DFT results

ScZr2Zn3 [P4/mmm]
functional: mBEEF
N(E) within ~0.4 eV of EF: 0.720 states/eV per atom

Hf2In5(100) surface [P4/mbm, #127], 10.2 Å thick film
functional: r2SCAN+SOC
specific surface energy: 1.24 J/m^2

Nb5Se4 [I4/m, #87], W_Nb (12-fold site), 1-in-15 replacement
functional: HSE06
remark: doubtful: the average over energy may be far from the value at the Fermi level itself, and can even change the other way
N(E) within ~0.4 eV of EF: 0.404 states/eV per atom

ZnN6 [C2], C substituting for N (site 6 of 8), 8.33% C
functional: HSE06
unit cell dimension b: 5.826 Å
c: 7.327 Å
average distance from the dopant atom to the nearest neighboring atom: 1.188 Å
change in average atomic volume: 0.813 %